Simulation summary

formula & space group & case & method & result \\
\hline
As4P3Br3 & - & isolated sheet, uniaxial ε = -1.2% along the shortest lattice translation & PBE & strain energy 1.078 meV/atom; 2D uniaxial stress σ (positive in tension) -0.595 N/m \\
monoclinic GaAl7P8 & Pm, #6 & uniaxially strained by +2% along [010] & LAK & harmonic mean of the directional hole effective masses 0.473 m₀ \\
trigonal Al3PAs2 & P3m1, #156 & (0001)-plane biaxial strain: +1.5% & HSE06@PBE & calculated smallest direct gap 2.710 eV \\
orthorhombic InAl3As4 & Amm2, #38 & (010)-plane biaxial strain: -1% & r2SCAN & atomic volume 23.8 Å3/atom \\